1. Cs2KRbIn4O4 (P1): hybrid DFT (HSE06) energy of mixing from CsRbIn2O2 and CsKIn2O2 in the Cm structure 0.601 meV/atom